Computed values

FeRu$_2$HfC (space group #123), neutral hafnium on the ruthenium site (Hf$_\text{Ru}$), 30-atom cell, chemical potentials of the pure elements by MACE-MPA-0 (machine-learned potential) => formation energy 0.1 eV
CoRaTeO$_6$ (space group #149), neutral oxygen self-interstitial (O$_\text{i}$), 27-atom cell, chemical potentials of the pure elements by mBEEF (remark: doubtful: it includes the strain energy of another functional's geometry) => formation energy 2.2 eV
Ga$_2$PdRhSc$_4$ (space group #166), neutral gallium on the scandium site (Ga$_\text{Sc}$) (next to 4 Ga, 1 Pd and 3 Rh), 32-atom cell, chemical potentials of the pure elements by HSE06 (remark: doubtful: it includes the strain energy of another functional's geometry) => formation energy 0.9 eV
Sc2Pd2Ge3 (space group P21/m), neutral Sc vacancy (12-fold site), 28-atom cell, from the pure elements by PET-MAD-S 1.6 (machine-learned potential) => formation energy 2.9 eV
Si$_5$C$_3$ (space group #121), neutral silicon vacancy (V$_\text{Si}$) (3-fold site), 40-site supercell, μ_C at the C-rich limit by PBEsol (remark: doubtful: a label or description may not fit the structure that was computed) => formation energy 2.4 eV
Co2AlGe2 (space group P-3m1), neutral Co vacancy, 30-atom cell, from the pure elements by SevenNet-l3i5 (machine-learned potential) => formation energy 0.5 eV
ZnTi$_4$N$_2$ (space group #63), neutral titanium vacancy (V$_\text{Ti}$) (14-fold site), 42-atom cell, chemical potentials of the pure elements by r²SCAN => formation energy 3.5 eV
AgYNa$_2$I$_6$ (space group #146), neutral oxygen interstitial (O$_\text{i}$), 30-atom cell, chemical potentials of the pure elements by vdW-DF2 (remark: doubtful: it includes the strain energy of another functional's geometry) => formation energy -0.9 eV
TiSiO$_4$ (space group #216), neutral hydrogen interstitial (H$_\text{i}$), 24-atom cell, chemical potentials of the pure elements by BEEF-vdW => formation energy 2.3 eV
TaZrHf$_2$S$_8$ (space group #10), neutral sulfur vacancy (V$_\text{S}$) (site 3 of 4), 24-atom cell, chemical potentials of the pure elements by MACE-MPA-0 (machine-learned potential) (remark: doubtful: it includes the strain energy of another functional's geometry) => formation energy 3.5 eV
Ru$_2$SrP$_2$ (space group #139), neutral boron interstitial (B$_\text{i}$), 25-atom cell, chemical potentials of the pure elements by PBEsol => formation energy 1.5 eV
Sn$_3$Pb$_4$S$_4$Se$_3$ (space group #8), neutral tin vacancy (V$_\text{Sn}$) (site 3 of 3), 42-atom cell, chemical potentials of the pure elements by HSE06 => formation energy 0.8 eV
GaRbFr$_2$F$_6$ (space group #225), neutral francium vacancy (V$_\text{Fr}$), 30-atom cell, chemical potentials of the pure elements by PBEsol => formation energy 6.3 eV
MoTa$_2$ZrS$_8$ (space group #25), neutral molybdenum on the tantalum site (Mo$_\text{Ta}$) (site 1 of 2), 24-atom cell, chemical potentials of the pure elements by rVV10 => formation energy 0.9 eV
Pt$_2$BaSb$_2$ (space group #12), neutral platinum vacancy (V$_\text{Pt}$) (next to 1 Pt and 4 Sb), 40-atom cell, chemical potentials of the pure elements by r²SCAN => formation energy 0.5 eV
HfRh4Zn2Ga (space group P4/mmm), neutral Hf vacancy, 32-atom cell, from the pure elements by r2SCAN+SOC (remark: doubtful: it includes the strain energy of another functional's geometry) => formation energy 5.0 eV